BaCs₄MnSe₄ [I4̄, #82] by DFT (PBE) => ρ_calc 4.18 g/cc, decomposition energy ΔEd (compound minus competing phases) 121 meV per atom, atomization energy per atom 3.02 eV/atom
covellite CuS [P6₃/mmc, #194] by DFT (PBEsol) => ρ_calc 4.86 g/cc, DOS at EF 0.28 per eV per atom [expt.: density = 4.68 g/cm³ (hexagonal, 293 K)]
AgCsN₂O₆ [C2/m, #12] by r2SCAN+rVV10 => ρ_calc 4.06 g/cc, decomposition energy ΔEd (compound minus competing phases) -2 meV per atom, atomization energy per atom 3.80 eV/atom
KO₆ScTi₂ [Pmc2₁, #26] by DFT (r2SCAN) => ρ_calc 4.14 g/cc, decomposition energy ΔEd (compound minus competing phases) 87 meV per atom, atomization energy per atom 6.34 eV/atom
Mo5Sb4 [I4/m] by DFT (r2SCAN) => ρ_calc 9.01 g/cc, decomposition energy ΔEd (compound minus competing phases) 55 meV per atom, atomization energy per atom 4.20 eV/atom, DOS at EF 0.56 per eV per atom
AsHTiZr [P4/nmm, #129] by DFT (r2SCAN) => ρ_calc 6.36 g/cc, decomposition energy ΔEd (compound minus competing phases) 124 meV per atom, DOS at EF 0.55 per eV per atom
Cl₅Cs₄Cu [Amm2, #38] by r2SCAN+rVV10 => ρ_calc 4.04 g/cc, decomposition energy ΔEd (compound minus competing phases) 32 meV per atom, atomization energy per atom 3.36 eV/atom
FeNiTi₂ [Fm3̄m, #225] by DFT (r2SCAN) => ρ_calc 6.54 g/cc, decomposition energy ΔEd (compound minus competing phases) 49 meV per atom, atomization energy per atom 4.94 eV/atom, DOS at EF 1.13 per eV per atom